Calculated properties

clean (111) surface of iridium, C atom (bonded to H, 2 C and Mg; one of 4 alike) of intact adsorbed MgCp2, adsorbed at a surface density of 0.98 × 10¹⁴ per cm²; RPBE ΔSCF on r²SCAN+rVV10 geometries (remark: not checked against measurements; partly dissociated, with a bond stretched by over 18%; a charge-transfer final state, so the main line may lie higher); core-level C 1s binding-energy shift (relative to C bonded to H, 2 C and Mg in gaseous MgCp2, after adding the adsorbate-free surface's work function): -0.31 eV
ZnO (wurtzite), Sr content 33.3% of cation sites, zero stress, single Zn₃₂Sr₁₆O₄₈ SQS, homogeneous polarization switching via the nonpolar h-BN-like phase; r²SCAN+rVV10 (remark: not checked against measurements); switching barrier: 119.8 meV per formula unit; energy of the reversed state relative to the start, with the dopants left in place: -8.0 meV per formula unit; spontaneous polarization (half the charge switched along c): 67.8 μC/cm²
indium gallium zinc oxide (#10), P_O center, row-ordered Ga/Zn, charge state -1, at the O site coordinated by 1 Zn (1.98 Å) and 3 In (2.15–2.17 Å); DFT-r2SCAN; Bader charge of O (one atom 4.2 Å from the defect's centre): -1.31 e; Bader charge of O (mean over 2 atoms 5.3 Å from the defect's centre): -1.31 e
Hf-substituted perovskite SrTiO₃ (1 Hf on Ti sites per 8 formula units), stress-free, space group R3, pseudocubic axes a ≤ b ≤ c; DFT-PBEsol (remark: the same calculation in PBEsol on the r2SCAN+rVV10 structure missed its lab check); optical permittivity along a: 5.76; optical permittivity along b: 5.76; optical permittivity along c: 5.76
gas-phase reaction Ru(EtCp)(dmpd) + Si(OH)(NH2)3 → Ru(OSi(NH2)3)(EtCp) + Hdmpd, second reactant: a molecular model of a silanol on nitride; surface modeled: silicon nitride; Hdmpd: 2,4-dimethyl-1,3-pentadiene, dmpd: 2,4-dimethylpentadienyl; transition-state theory with Eckart tunneling on PW6B95-D3(BJ)//ωB97X-D3(BJ) (remark: not checked against measurements; part of the path wasn't followed, so the barrier may be higher); log10 of the rate constant in cm³ molecule⁻¹ s⁻¹ (100 °C, high-pressure limit): -27.5; log10 of the rate constant in cm³ molecule⁻¹ s⁻¹ (200 °C, high-pressure limit): -25.2; log10 of the rate constant in cm³ molecule⁻¹ s⁻¹ (300 °C, high-pressure limit): -23.7; log10 of the rate constant in cm³ molecule⁻¹ s⁻¹ (400 °C, high-pressure limit): -22.6
SiH₂I₂ on hydroxylated α-quartz SiO₂(0001) with 9.7 geminal (Q2) silanols per nm², intact molecule, surface coverage 0.70 nm^-2; ωB97M-V//r²SCAN+rVV10 (remark: the same calculation in r2SCAN+rVV10 missed its lab check); adsorption energy (negative if bound): -0.50 eV
elemental silicon, Znᵢ center, charge +1, spin 1/2, about Td symmetry, nucleus: Si with 4 Si at 2.36 to 2.42 Å and 1 Zn at 2.76 Å, 2.76 Å from the atom with the most spin, mean of 6 alike; DFT-HSE06 (remark: probably depends on the cell's size; the isotropic part lacks core polarization); principal ²⁹Si hyperfine value (smallest in size): -25.4 MHz; principal ²⁹Si hyperfine value (middle in size): -26.2 MHz; principal ²⁹Si hyperfine value (largest in size): -27.1 MHz
second intermediate in the aqueous cleavage of the Si-N bond of Si(OH)2-NH in the ring Si(OH)2NH(SiH2NH)2 (a cluster model of silicon nitride) by water (helped by H3PO4), 3 further explicit waters, etchant at 1 mol/L, associative path; at this point: adduct; B3LYP-D4/C-PCM; Si-N distance (bond to the leaving group): 1.737 Å
otherwise H-covered 4H-SiC(000-1) with bilayer steps, reaction SiH3CH3(g) → SiH2CH3* + H* (dissociative adsorption) at two neighbouring atoms of a step's edge (bare Si and bare Si), 2.62 nm² cell; rev-vdW-DF2//r²SCAN+rVV10 (remark: r2SCAN+rVV10 missed its lab check on barriers; a barrierless path may exist; a spin crossing wasn't calculated; a structure isn't fully relaxed; its electronic state is in doubt); transition-state energy (relative to the separated reactants): -0.34 eV
H diffusion into the Ru(0001) surface, the most weakly bound atom of an adsorbed layer of 10.5 H atoms/nm² (6 per cell), with the others left on the surface, from its most stable site on the surface to that up to 2.15 Å deep, no tunneling; BEEF-vdW + harmonic transition-state theory on rescaled rev-vdW-DF2 geometries and vibrations (remark: not checked against measurements; metastable, as a structure with another adatom moved lies lower; rough, as the saddle is mainly a motion of other atoms; the saddle leads to a state with another adatom moved); log10 of the rate constant in s⁻¹ (200 °C): 4.0; log10 of the rate constant in s⁻¹ (300 °C): 5.6; log10 of the rate constant in s⁻¹ (400 °C): 6.7
vacant O site near the boundary between non-crystalline SiO₂ and non-crystalline InGaZnO₄ (model 2), 0.5 Å into the amorphous InGaZnO4 from interface 2, total charge +1, reaction: H in the O vacancy → the vacancy + H on a nearby anion; HSE06 + transition-state theory with a kT/h prefactor (remark: one path at one site in one model; may include a change elsewhere in the stack; not checked against measurements); log10 of the zero-point-corrected forward rate per second (at 125 °C): 0.6; log10 of the zero-point-corrected forward rate per second (at 400 °C): 5.8; log10 of the zero-point-corrected reverse rate per second (at 125 °C): 9.5; log10 of the zero-point-corrected reverse rate per second (at 400 °C): 11.1
Ca-substituted m-phase ZrO₂ (P21/c) with a Ca cation fraction of 3.12% and a compensating O-vacancy fraction of 1.56%, epitaxial constraint: polar phase (001), biaxial strain -3%, orientation of lowest energy for this phase, 1 SQS, Zr₃₁CaO₆₃; DFT-PBEsol (remark: not checked against measurements); shortest edge of the pseudocubic cell: 4.903 Å; middle edge of the pseudocubic cell: 5.101 Å; longest edge of the pseudocubic cell: 5.427 Å
hydroxyl-covered monoclinic HfO₂(1̄11) with OH densities of 2.3 nm⁻² (terminal) and 2.3 nm⁻² (bridging), surface Hf atom (bonded to 6 O, and to 2 F of the adsorbate; 2.0 Å below the adsorbate-free surface's top heavy atom) beside the adsorbed product of the step O-MoF5* + H2O → O-MoF4(OH)* + HF (earlier: MoF6 binds at O-H and loses F as HF), adsorbed at a surface density of 0.76 × 10¹⁴ per cm²; r²SCAN on r²SCAN+rVV10 geometries (remark: the product may have lower forms); Bader charge of Hf (ground state): 2.68 e; Bader charge of Hf (with the core hole, counting its charge): 2.84 e
amorphous In-Ga-Zn-O (In:Ga:Zn = 3:1:2), In atom (neighbours O at 2.16, 2.18, 2.20, 2.20, 2.22 and 2.30 Å; nearest metal In at 3.18 Å; 5.02 Å from the defect) at an O vacancy holding one H (charge 0; as H on metal; the missing O was bonded to 3 In and 1 Ga; nearest metals Zn at 1.7 Å, Ga at 1.8 Å, In at 2.5 Å, Zn at 2.9 Å and Zn at 3.5 Å); HSE06 on r²SCAN geometries (remark: not checked against measurements; a learned potential made the glass; this method's Ga and In couplings were 30 to 70% too small in two measured radicals; the isotropic part lacks core polarization; this form is never the stable one in HSE06); isotropic ¹¹⁵In hyperfine coupling: 161 MHz; principal ¹¹⁵In hyperfine value (smallest in size): 156 MHz; principal ¹¹⁵In hyperfine value (middle in size): 156 MHz; principal ¹¹⁵In hyperfine value (largest in size): 171 MHz
electron-impact fragmentation of PHBr gas into the cation PBr⁺ and the atomic anion H⁻; CCSD(T)//ωB97X-D3(BJ) (remark: not checked against measurements); thermochemical threshold energy at 0 K: 11.27 eV
wurtzite AlN with Zn on 16.7% of the cation sites and Ta on 8.33% of the cation sites, stress-free, one quasi-random Al36Zn8Ta4N48 cell; DFT-r2SCAN; static permittivity perpendicular to c (at fixed strain): 8.99; static permittivity along c (at fixed strain): 10.76